We ran transition-state theory on r²SCAN+rVV10 on the reaction O-[C5H15N2Si]* + MoCl5 → O-MoCl4* + [C5H15N2Si]Cl at a full inhibitor layer of tris(dimethylamino)(methyl)silane (bound by SiMe(NMe2)3 + H* → SiC5H15N2* + C2H7N; 1.4 per nm²), less one molecule per cell, on amorphous SiO2 with 4.1 OH per nm² (1.45 nm² cell, gas at 10 Pa) (remark: not checked against measurements; one patch of a glass that a learned potential made; the slab has a lower form; with estimated vibrations) and found that its log₁₀ of the net reaction rate per surface site (s⁻¹) at 250 °C, side reactions ignored is -18.5, its log₁₀ of the net reaction rate per surface site (s⁻¹) at 400 °C, side reactions ignored is -14.7 and its log₁₀ of the net reaction rate per surface site (s⁻¹) at 550 °C, side reactions ignored is -12.2.

We ran PBEsol + harmonic transition-state theory on rescaled r²SCAN geometries and vibrations on diffusion of interstitial hydrogen in cubic Ir in Fm-3m (no tunneling) (remark: the same calculation in r2SCAN missed its lab check on activation energies) and found that its base-10 logarithm of the diffusivity D (m²/s) at 100 °C is -14.2, its base-10 logarithm of the diffusivity D (m²/s) at 400 °C is -10.9, its base-10 logarithm of the diffusivity D (m²/s) at 800 °C is -9.4, its diffusion E_a (local Arrhenius slope, 400 °C) is 0.54 eV and its log10 of the diffusion pre-exponential factor D_0 (m²/s) at 400 °C is -6.8.

We ran rev-vdW-DF2 on r²SCAN+rVV10 geometries on one CO2 molecule in hydrogenated amorphous silicon (a-Si:H) containing 10% hydrogen (H12Si108 supercell) (remark: not checked against measurements; a learned potential made the glass; for the intact gas, which may also react with the glass) and found that its median lowest-site insertion energy E_ins (5 cells, free-gas reference, negative = bound) is -0.03 eV.

We ran HSE06 ΔSCF on r²SCAN+rVV10 geometries on a surface In atom (bonded to 4 O, and to Cl of the adsorbate; 1.2 Å below the adsorbate-free surface's top heavy atom) beside intact adsorbed TiCl4 on bare amorphous InGaZnO4 (coverage 0.86 per nm²) (remark: its lab check passed, but had no case like this; one small patch, and a learned potential made the glass; its calibration, in a metal, may not carry over) and found that its In 3d5/2 XPS peak position on a binding-energy scale zeroed at the adsorbate-free surface's vacuum level and calibrated with one measured line is 450.84 eV.

When one H2O molecule in porous organosilicate glass (SiCOH) with two methyl groups to three Si (modelled as Si27C18O45H54) (at one cell's lowest site, centred 2.69 Å from the nearest atom of the undisturbed glass, closest contact H to O 1.99 Å, at rest) is calculated with r²SCAN+rVV10 (remark: the glass is a bond-switching model), the guest harm. vib. freq. (highest, glass fixed) is 3780 1/cm, the 2nd highest harmonic normal-mode frequency of the gas species with the glass network fixed is 3680 1/cm, the 3rd highest harmonic frequency of the guest (host atoms fixed) is 1650 1/cm, the 4th highest harmonic frequency of the guest (host atoms fixed) is 470 1/cm, the 5th highest harmonic frequency of the guest (host atoms fixed) is 410 1/cm and the 6th highest harmonic frequency of the guest (host atoms fixed) is 390 1/cm.

We ran DFT-HSE06 on zinc- and niobium-codoped wurtzite GaN, with 16.7% and 8.33% of cation sites occupied, respectively (stress-free, one quasi-random Ga36Zn8Nb4N48 cell, single domain) (remark: the same calculation in r2SCAN+rVV10 missed its lab check) and found that its piezoelectric coefficient d33 is 3.4 pm/V, its piezoelectric coefficient d31 is -1.5 pm/V, its piezoelectric coefficient d15 is -2.6 pm/V and its effective d33,f of a film clamped by its substrate, along c is 2.53 pm/V.

When cyclopentadienyl transfer from adsorbed Al(CH3CH(CH2)CH3)(Cp) to the Al/Rh-terminated RhAl(110) surface to leave adsorbed Al(CH3CH(CH2)CH3) is calculated with harmonic transition-state theory on r²SCAN+rVV10//rev-vdW-DF2 (remark: the same calculation in rev-vdW-DF2 missed its lab check on barriers), the base-10 logarithm of the forward reaction rate constant in s⁻¹ at 200 °C is 9.9, the base-10 logarithm of the forward reaction rate constant in s⁻¹ at 300 °C is 10.5, the base-10 logarithm of the forward reaction rate constant in s⁻¹ at 400 °C is 11.0 and the lg(k_rev/s⁻¹) at 300 °C, site-normalised, unit coverages is 9.8.

We ran r²SCAN ΔSCF on HSE06 geometries on an In atom (bonded to 4 O at 2.08 to 2.16 Å and 1 F at 2.30 Å; bonded to the added F; 0.6 Å into the amorphous Al2O3 from the interface) at an O vacancy with added F (charge +1; 2.3 Å into the amorphous Al2O3 from the interface) in a stack of amorphous Al2O3 on amorphous InGaZnO4 (remark: atoms' shifts narrowly missed their lab check; one small model of the interface; the band offset between the layers probably has the wrong sign) and found that its In 3d chemical shift from the average binding energy in the bulk-like region of the amorphous InGaZnO4 in the absence of the defect is 0.57 eV.

When N on O's site in amorphous In-Ga-Zn oxide (In:Ga:Zn = 2:1:1) (at an O site originally bonded to In at 2.02 Å, In at 2.06 Å, In at 2.12 Å) is calculated with DD-PBE0 (remark: a learned potential made the glass; not checked against measurements, and a related check on crystals missed; one site in one model), the reaction energy ΔE for V_O (charge 0) + ½N2 → filled site (charge -1) with E_F at the conduction band minimum (negative if favourable) is 1.30 eV and the reaction energy ΔE for V_O (charge +2) + ½N2 → filled site (charge -1) with E_F at the conduction band minimum (negative if favourable) is 0.08 eV.

We ran transition-state theory on r²SCAN+rVV10 on Mo(CO)6 adsorbed on TiN(111), with a full layer of NH in the places of the next N (0.93 nm² cell, gas at 10 Pa) (remark: not checked against measurements) and found that its log₁₀ of the equilibrium fractional surface coverage of the undissociated molecule at 250 °C, reactions excluded is -8.7.

We ran DFT-HSE06 on diffusion of interstitial gold in ferroelectric orthorhombic HfO2 (path: the lowest for long-range travel along one line, charge +3) (remark: a rival form or path lies close; not checked against measurements) and found that its minimum eigenvalue of ΔP_ij = P_ij(saddle) − ⟨P_ij(ground state)⟩, averaged over orientations, P being the elastic dipole tensor (positive for expansion) is -17.4 eV, its middle eigenvalue of ΔP = P_saddle − ⟨P_ground state⟩, with ⟨ ⟩ the average over orientations (positive for lattice expansion) is -0.5 eV and its highest principal value of the activation elastic dipole tensor (saddle point minus orientation-averaged ground state, positive for expansion) is 19.5 eV.

We ran rev-vdW-DF2 on an ordered monolayer of the phosphonic acid C12H27O3P (R-PO(OH)2 → RPO3H* + H*, R = dodecyl, H* on a surface anion) on adsorbate-free α-Al2O3(0001) (3.41 molecules per nm², 2 per cell) (remark: not checked against measurements; protons moved, so the layer isn't quite the equation's product; includes a rearrangement of the surface) and found that its reaction energy per molecule relative to the uncoated surface and gas-phase molecules (negative = favorable) is -4.54 eV and its SAM formation energy per area vs the unfunctionalized surface and gas-phase precursor (favorable when negative) is -15.5 eV/nm².

We ran r²SCAN+rVV10 on the reaction Sn (second layer) + Ge (top layer) → Sn (top layer) + Ge (second layer) (direct exchange between the top two layers; the two bonded atoms swap places directly, with no adatom or vacancy to help) on clean (001) surface of germanium with 2×1 periodicity (2.56 nm² cell) (remark: not checked against measurements; a bare dimer is flat rather than buckled in some state; a structure isn't fully relaxed; its electronic state is in doubt) and found that its barrier height is 1.37 eV, its reverse barrier height E_b,rev is 1.59 eV and its overall energy barrier (largest rise from any state to a later one) is 1.37 eV.

We ran LC-ωPBE-D3(BJ)/SMD//B3LYP-D4 on the aqueous reaction H3PO4 + H8O12Si4 (SMILES O[Si]1(O)O[Si](O)(O)O[Si](O)(O)O[Si](O)(O)O1) → Si(OH)2(OP(O)(OH)2)(OSi(OH)2(OSi(OH)2(OSi(OH)3))) (undissociated molecules at 1 mol/L in pure water, no explicit solvent) (remark: checked against only a few measurements) and found that its Gibbs free energy of reaction at 25 °C is -1.5 kJ mol⁻¹.

We ran HSE06 on r²SCAN geometries on an O atom (bonded to 2 In and 2 Zn; 2.95 Å from the defect) at an O vacancy (charge 0; the missing O was bonded to 2 Ga and 1 Zn; nearest metals Ga at 1.4 Å, Ga at 1.7 Å, Zn at 2.0 Å, Zn at 3.0 Å and In at 3.2 Å) in non-crystalline In–Ga–Zn oxide with [In]:[Ga]:[Zn] = 2:1:2 (remark: such values missed their lab check; a learned potential made the glass) and found that its ¹⁷O quadrupole coupling C_Q (eQV_zz/h) is -3.68 MHz.

When the reaction Ru(acac)2(CO)2* + O* → Ru(acac)(CO)2* + CH3C(O)2CHC(CH3)O* on Ru(10-15) (acac: acetylacetonate) is calculated with RPBE//rev-vdW-DF2 (remark: this method puts whole depositions too far uphill), the energy of reaction with all species adsorbed separately is -1.50 eV.

We ran ωB97M-V//PBE0-D3(BJ) on the gas-phase reaction [Y(NCO)3]2 → 2 Y(NCO)3 (remark: not checked against measurements; the dimer is a loose pair) and found that its reaction enthalpy for dissociation at 298 K is 238.2 kJ mol⁻¹, its ΔG_r at 298 K and 1 bar is 182 kJ mol⁻¹, its ΔG_r at 500 K and 1 bar is 143 kJ mol⁻¹ and its ΔG_r at 700 K and 1 bar is 105 kJ mol⁻¹.

We ran DFT-HSE06 on the point defect Ga_In in wurtzite InN in P6_3mc (with the pure elements as reservoirs) (remark: an unsure finite-size correction; not checked against measurements) and found that its E_form (E_F at midgap) is -0.88 eV, its equilibrium charge state for a mid-gap Fermi level is 0.00 e and its defect formation energy of the 0 charge state for E_F at the valence band edge is -0.88 eV.

When Al_Si-O_i in c-Si (charge 0, spin 1/2, about Cs symmetry, nucleus: Al with 1 O at 1.69 Å and 3 Si at 2.39 to 2.55 Å, part of the defect, 2.55 Å from the atom with the most spin) is calculated with DD-PBE0 on HSE06 geometries (remark: this charge is never the stable one; probably depends on the cell's size; sensitive to the k-mesh), the aluminum-27 nuclear quadrupole coupling eQV_zz/h is 13.3 MHz and the Voronoi spin population of the atom is 0.096 electrons.

When tetragonal GaMg in I4_1/a (r2SCAN structure) is calculated with r²SCAN + Boltzmann transport with a constant relaxation time (remark: this method missed its lab check on Hall coefficients for a constant mean free path), the weak-field ordinary Hall coefficient at 295 K with the magnetic field along the a axis is 0.065 ×10⁻¹⁰ m³/C, the R_H (ordinary, B → 0, B ∥ c, T = 295 K, negative if electron-like) is 1.96 ×10⁻¹⁰ m³/C and the orientation-averaged normal Hall coefficient at 295 K (low field, negative for n-type conduction) is 0.696 ×10⁻¹⁰ m³/C.

We ran ωB97M(2)//PBE0-D3(BJ) on the gas-phase reaction Ir(CO)3(NO) → Ir(CO)2(NO) + CO (remark: not checked against measurements) and found that its bond dissociation enthalpy, ΔH_298 is 132.9 kJ mol⁻¹.

When an O atom (bonded to 3 In and 1 Zn; 2.71 Å from the defect) at interstitial H (charge -1; as H on metal; nearest metals Zn at 1.6 Å, Zn at 1.7 Å, Zn at 2.9 Å, In at 2.9 Å and Ga at 3.0 Å) in non-crystalline In–Ga–Zn oxide with [In]:[Ga]:[Zn] = 5:1:3 is calculated with HSE06 on r²SCAN geometries (remark: such values missed their lab check; a learned potential made the glass; usually not the lowest form at this charge), the ¹⁷O quadrupole coupling C_Q (eQV_zz/h) is -1.35 MHz.

We ran RPBE on r²SCAN+rVV10 geometries on Hf (single atom) / free-standing pristine 1L 1H-MoTe2 (remark: not checked against measurements; the top is a crossing of two electronic states; a trap on the path costs more to leave; assumes that the spin changes freely) and found that its penetration barrier through the sheet from the landing site is 0.32 eV.

We ran transition-state theory with Eckart tunneling on ωB97M-V//ωB97X-D3(BJ) on the gas-phase abstraction Mo(PhEt)2 + OH → Mo(cyclo[C(CHCH3)CHCHCHCHCH])(PhEt) + H2O (PhEt: ethylbenzene) (remark: not checked against measurements; in ωB97M-V at 300 °C it's limited by collisions, so only an upper bound; overstated, as the saddle lies below the reactants) and found that its log10 per-collision reaction probability (HPL, 100 °C) is 0.0, its log10 per-collision reaction probability (HPL, 200 °C) is 0.0, its log10 per-collision reaction probability (HPL, 300 °C) is 0.0 and its log10 per-collision reaction probability (HPL, 400 °C) is 0.0.

When gaseous MePO3H2 (name: methylphosphonic acid) is calculated with CCSD(T)//ωB97X-D3(BJ), the vertical IE is 11.17 eV.

We ran detailed balance with unit sticking on rev-vdW-DF2 on adsorbed BH2F on Rh(211) (remark: this method missed its lab check on binding energies; some starts fell apart, so it may be short-lived) and found that its desorption rate constant at 200 °C, log10(k/s⁻¹) is -6.0, its desorption rate constant at 300 °C, log10(k/s⁻¹) is -2.1 and its desorption rate constant at 400 °C, log10(k/s⁻¹) is 0.6.

When the gas-phase dissociative electron attachment e⁻ + GeCl3(NHtBu) → GeCl3 + NHtBu⁻ is calculated with r²SCAN-D4//ωB97X-D3(BJ) (remark: not checked against measurements), the 0 K thermochemical threshold energy is 2.44 eV.

When gaseous PhNHMe (name: N-methylaniline) is calculated with binary-encounter-Bethe (BEB) theory on Hartree-Fock orbitals with an ωB97M-V threshold (remark: not checked against measurements), the total electron impact ionisation cross-section at 8 eV is 0.0993 Å², the total electron impact ionisation cross-section at 10 eV is 0.768 Å², the total electron impact ionisation cross-section at 12 eV is 1.62 Å², the total electron impact ionisation cross-section at 15 eV is 3.18 Å², the total electron impact ionisation cross-section at 20 eV is 6.60 Å² and the total electron impact ionisation cross-section at 30 eV is 12.0 Å².

When the reaction AlCl3 → AlCl2* + Cl* at a full inhibitor layer of (dimethylamino)trimethylsilane (bound by SiMe3(NMe2) → SiC5H14N* + ½ H2; 2.0 per nm²) on clean (110) surface of tungsten (1.48 nm² cell) is calculated with r²SCAN+rVV10 (remark: not checked against measurements; other bonds change too; the inhibitors move aside, over an unknown barrier), the reaction energy before product desorption, relative to the separated reactants is -2.43 eV.

When the gas-phase oxidative addition Mo(CH2CHCH2)Cp(CO) + H2 → MoH2(CH2CHCH2)Cp(CO) is calculated with ωB97X-D3(BJ), the relative entropy ΔS of the singlet TS in step 2 of 2 at 298 K and 1 bar (separated reactants as zero) is -124.5 J/(mol K) and the ZPE correction to the TS enthalpy relative to the isolated reactants (singlet surface, step 2 of 2) is 13.6 kJ mol⁻¹.

We ran CCSD(T)//PBE0-D3(BJ) on the gas-phase reaction Sn(iPr)4 → Sn(iPr)3 + iPr and found that its bond dissociation enthalpy, ΔH_298 is 262.0 kJ mol⁻¹.

When HfO2:Sc,Nb (6.25 and 6.25 cat%, respectively) in the monoclinic P21/c phase (stress-free, one quasi-random Hf28Sc2Nb2O64 cell) is calculated with DFT-PBEsol (remark: not checked against measurements), the relative energy with respect to the ferroelectric Pca2_1 phase is -60.6 meV per formula unit.